AM05 predicts that PtSiZr (space group Pnma, No. 62) has a computed gap between the highest occupied and lowest unoccupied levels of 0.000 eV.
LDA gives a neutral Hg interstitial in beta-HgS (space group F-43m) (32-atom cell) a computed gap between the highest occupied and lowest unoccupied levels of 0.000 eV.
PBE gives marcasite-type RuSb$_2$ (space group Pnnm, No. 58) a computed gap between the highest occupied and lowest unoccupied levels of 0.017 eV.
PBE+D3 predicts that a neutral missing K atom in AsHgK (space group P6$_3$/mmc, No. 194) (24-atom host supercell) has a computed gap between the highest occupied and lowest unoccupied levels of 0.000 eV.
AM05 gives alpha-Mg$_3$Sb$_2$ a computed gap between the highest occupied and lowest unoccupied levels of 0.170 eV.
HSE06 predicts that a neutral missing Ge atom (site 1 of 5) in Ge$_5$N$_8$Sn (space group Pm, No. 6) (28-atom host supercell) has a computed gap between the highest occupied and lowest unoccupied levels of 0.651 eV, a total spin moment m$_s$ of the cell of 4 μB and a maximum site-projected spin moment of 0.649 μB.
AM05 predicts that Ge$_2$SiSn (space group P3m1, No. 156) has a computed gap between the highest occupied and lowest unoccupied levels of 0.035 eV.
HSE06 gives an Au atom occupying a Mg lattice site in Al$_2$MgS$_2$Se$_2$ (space group R-3m, No. 166) (at a (0001) biaxial strain of -2.4% (ordered structure's axes), site fraction 1/4) a computed gap between the highest occupied and lowest unoccupied levels of 0.000 eV.
PBE gives a neutral W vacancy in W2MoSi6 (space group C222) (36-atom cell) a computed gap between the highest occupied and lowest unoccupied levels of 0.000 eV.
GFN1-xTB (tight binding) predicts that substitutional In in hexagonal-diamond Ge (1 out of 36) has a computed gap between the highest occupied and lowest unoccupied levels of 0.000 eV.
PBEsol gives CdHg3Zn2Te6 (space group P1) a computed gap between the highest occupied and lowest unoccupied levels of 0.018 eV.
LDA gives Pb substituting for Ga in In3GaO6 (space group R3) (1 in 4) a computed gap between the highest occupied and lowest unoccupied levels of 0.000 eV.
LDA predicts that Hg$_4$Te$_5$Zn (space group Cm, No. 8) has a computed gap between the highest occupied and lowest unoccupied levels of 0.000 eV.
PBEsol gives a Se atom occupying an As lattice site in AsIn$_2$P (space group Pmn2$_1$, No. 31) (1 out of 8) a computed gap between the highest occupied and lowest unoccupied levels of 0.000 eV.
WC gives a neutral missing Ga atom (site 2 of 5) in As$_4$Ga$_5$InP$_2$ (space group P3m1, No. 156) (36-atom host supercell) a computed gap between the highest occupied and lowest unoccupied levels of 0.000 eV.
LDA predicts that a Bi atom occupying a S lattice site (site 6 of 6) in MoS$_3$TeW (space group P3m1, No. 156) (x_Bi = 16.7%) has a computed gap between the highest occupied and lowest unoccupied levels of 0.000 eV.
PBEsol predicts that Bi substituting for Sn in SnSi3C4 (space group P3m1) (1 in 4) has a computed gap between the highest occupied and lowest unoccupied levels of 0.000 eV.
PBEsol predicts that a neutral C vacancy (site 4 of 5) in Sn2Si3C5 (space group R3m) (30-atom cell) has a computed gap between the highest occupied and lowest unoccupied levels of 0.000 eV.
r2SCAN predicts that a neutral missing S atom (site 1 of 5) in Pb$_3$S$_5$SeSn$_3$ (space group Cm, No. 8) (36-atom host supercell) has a computed gap between the highest occupied and lowest unoccupied levels of 0.000 eV.
vdW-DF-cx predicts that a Pb atom occupying an In lattice site in CuPt-ordered GaInSb$_2$ (1 out of 7) has a computed gap between the highest occupied and lowest unoccupied levels of 0.000 eV.
r²SCAN+D3(BJ) gives a Cl atom occupying a S lattice site (site 1 of 5) in Hf$_3$S$_5$Se (space group P3m1, No. 156) (1 out of 20) a computed gap between the highest occupied and lowest unoccupied levels of 0.000 eV.
HSE06 predicts that an In atom occupying a Mo lattice site in MoSTe$_3$W (space group P3m1, No. 156) (1 out of 4) (remark: doubtful: the moment doesn't fit the electron count, so bands are partly filled on this k-mesh) has a computed gap between the highest occupied and lowest unoccupied levels of 0.000 eV, a total spin moment m$_s$ of the cell of 1.5 μB and a maximum site-projected spin moment of 0.346 μB.
WC gives AsGa$_3$Sb$_2$ (space group Cm, No. 8) a computed gap between the highest occupied and lowest unoccupied levels of 0.000 eV.
optB88-vdW predicts that a C atom occupying an As lattice site (site 2 of 5) in As$_5$Ga$_4$In (space group Cm, No. 8) (1 out of 15) has a computed gap between the highest occupied and lowest unoccupied levels of 0.000 eV.
HSE06 gives an O atom occupying a N lattice site in a sheet of BN (1 out of 16) a computed gap between the highest occupied and lowest unoccupied levels of 0.000 eV.
r2SCAN predicts that selenium-site bismuth (Bi_Se) in Ge4SSeTe2 (space group Pm) (1 out of 4) has a computed gap between the highest occupied and lowest unoccupied levels of 0.000 eV.
PBEsol predicts that a Ge atom occupying a Ga lattice site (site 4 of 5) in Ga$_2$PSb (space group P-4m2, No. 115) (x_Ge = 6.25%) has a computed gap between the highest occupied and lowest unoccupied levels of 0.000 eV.
r2SCAN gives a N atom occupying an O lattice site (4-fold site) in CsO$_8$P$_2$Sb (space group P-3, No. 147) (x_N = 12.5%) a computed gap between the highest occupied and lowest unoccupied levels of 0.000 eV.
PBE gives a Hf atom occupying an Y lattice site (site 1 of 3) in N$_7$Sc$_4$Y$_3$ (space group R3m, No. 160) (x_Hf = 11.1%) a computed gap between the highest occupied and lowest unoccupied levels of 0.000 eV.
HSE06 predicts that a N atom occupying an O lattice site in tetragonal LaO$_4$V (x_N = 12.5%) has a computed gap between the highest occupied and lowest unoccupied levels of 2.026 eV, a total spin moment m$_s$ of the cell of 1 μB and a maximum site-projected spin moment of 0.576 μB.
rev-vdW-DF2 gives TiSn2Se6 (space group P-3m1) a computed gap between the highest occupied and lowest unoccupied levels of 0.031 eV.
r2SCAN predicts that P substituting for Te (next to 2 Mn and 2 Zn) in MnNiZn2Te4 (space group Pmm2) (under +2% of biaxial strain in the (001) plane ({001} on the underlying tetragonal axes), 25% P) (remark: doubtful: the moment doesn't fit the electron count, so bands are partly filled on this k-mesh) has a computed gap between the highest occupied and lowest unoccupied levels of 0.000 eV.